PET-OMat-S (machine-learned potential) predicts that MnFe₂Ni₃ intermetallic (space group P4/mmm) has a lowest optical phonon at the zone centre (negative if imaginary) of 129.0 cm⁻¹.